## adlayer of CH3O on Al/Cu-terminated η2-CuAl(001) (axes b < c < a), slab cell with a surface area of 1.23 nm²
RPBE//rev-vdW-DF2 results
remark: not checked against measurements; the surface itself rearranges; may be far too high, as forms that rebuild the surface were set aside
ΔE_f per adsorbate at θ = 8.9 nm⁻² (ref. CH4(g), H2O(g), H2(g)): 0.75 eV
ΔE_f per adsorbate at θ = 9.7 nm⁻² (ref. CH4(g), H2O(g), H2(g)): 0.95 eV